DFT results

formula & case & theory & remark & result \\
\hline
amorphous SiO$_{2}$ (4.1 F nm⁻²) & ligand transfer F* + AlCl(CH3)2 → Cl* + AlF(CH3)2, which hands Cl to a top Si atom (originally bonded to 3 O and 1 F), 1.45 nm^2 surface supercell & ωB97M-V//r2SCAN+rVV10 & r2SCAN+rVV10 missed its lab check on barriers; a higher saddle may lie on the way; one patch of a glass that a learned potential made & activation energy from the adsorbed state 1.10 eV; transition state energy with respect to the separated reactants 0.28 eV; overall energy barrier, desorption included (largest energy rise from any state to any later state) 1.15 eV \\
Si(100)-(2×1), with one H on each dimer atom & reaction Si-H* + Ru(cymene)(chd) → Si-Ru(cymene)(chd·H)* (Ru(cymene)(chd) = (1,3-cyclohexadiene)(p-cymene)ruthenium), 1.18 nm² cell & r2SCAN+rVV10 & this method missed its lab check on barriers; a lower path may exist; crowded by its periodic images; the saddle covers only part of the step & activation barrier from the adsorbed state 1.47 eV \\